At the r2SCAN+rVV10 level, vacancy-compensated Y-doped Hf0.5Zr0.5O2 (monoclinic, P21/c) with 12.5% Y on cation sites and 3.12% vacancies on O sites (clamped to the polar phase's (001) plane at +2% biaxial strain, in its own lowest orientation, one quasi-random Hf14Zr14Y4O62 cell) shows an average Z*_Born(Y) of 3.93 e, an average Z*_Born(Hf) of 5.11 e, an average Z*_Born(Zr) of 5.18 e and an average Z*_Born(O) of -2.58 e. At the r2SCAN+SOC level, rock-salt tin monoarsenide [Fm-3m] (remark: not checked against measurements) shows a Sharvin conductance per unit area through the (001) plane of 0.689 ×10¹⁵ S/m², a Sharvin conductance per unit area through the (110) plane of 0.792 ×10¹⁵ S/m², a Sharvin conductance per unit area through the (111) plane of 0.838 ×10¹⁵ S/m² and an average Sharvin conductance per unit area over all plane orientations of 0.779 ×10¹⁵ S/m². At the HSE06 level, a ruthenium interstitial defect in monoclinic diarsenic triselenide (with the pure elements as reservoirs) (remark: a lower state may be missing; a hybrid suits this metal reservoir poorly; not checked against measurements) shows a formation energy for E_F in the middle of the band gap of 0.77 eV, a favoured charge state with the Fermi energy at the middle of the band gap of 1 e, a formation energy at the VBM for charge state +2 of -1.21 eV, a formation energy at the VBM for charge state +1 of -0.26 eV, a formation energy at the VBM for charge state 0 of 0.80 eV and a formation energy at the VBM for charge state -2 of 3.66 eV. According to r2SCAN + Boltzmann transport with a constant mean free path, V8N [P42/mnm] (r2SCAN structure) (remark: this method missed its lab check; so anisotropic that a polycrystal's value can lie far from the mean) has an ordinary R_H at 295 K (H ∥ a, low-field limit, negative if electron-like) of 1.58 ×10⁻¹⁰ m³/C, a low-field ordinary Hall coeff. (295 K, B ∥ c, n-type negative) of 2.27 ×10⁻¹⁰ m³/C and an ordinary Hall effect (OHE) coefficient averaged over orientations at 295 K (weak field, negative for electrons) of 1.81 ×10⁻¹⁰ m³/C. At the ωB97X-D3(BJ) level, the gas-phase reaction Mo(cyclo[CH2CHCHCHCHCHCH])(CO)2 + Si(OH)(NH2)3 → MoH(cyclo[CH2CHCHCHCHCHCH])(OSi(NH2)3)(CO)2 (second reactant: a molecular model of a silanol on nitride; surface modeled: silicon nitride) shows a Hirshfeld charge on Mo in the product of 0.43 e. According to r2SCAN+rVV10 on r2SCAN geometries, Li interstitial in a-La2Si2O7 (charge +1, mean over cells) (remark: not checked against measurements; a learned potential made the glass) has a migration energy barrier to a distance of 10 Å, referenced to the lowest site of 1.39 eV. According to ωB97M-V//ωB97X-D3(BJ), the gas-phase dissociation ZnCl(OiPr)⁺ → ZnCl⁺ + OiPr (remark: not checked against measurements; the ion is at best metastable) has a reaction energy for dissociation at 0 K of 3.09 eV. At the HSE06-D3//r2SCAN+rVV10 level, HF adsorbate on hydroxylated monoclinic HfO2(-111) with surface densities of 2.3 nm⁻² terminal OH, 2.3 nm⁻² bridging OH and 2.3 nm⁻² H2O (coverage 0.76 per nm², reacted: split into F (on Hf) and H (on O), 1 F-H bond opened) (remark: not checked against measurements; other products may be lower) shows a reaction energy for chemisorption from the gas, with reaction at the surface (negative = exothermic) of -1.65 eV.